Computed values

crystal	case	functional	remark	work-function modification Δϕ due to the coating [eV]
bare Ni(111)	ordered monolayer of the phosphonic acid C11H25O3P (R-PO(OH)2 → RPO3H* + ½ H2, R = undecyl), 3.85 molecules per nm², 1 per cell	optB88-vdW on rev-vdW-DF2 geometries	this kind of calculation missed its lab check; such changes were mostly too negative; noisy by about 0.05 eV	-1.00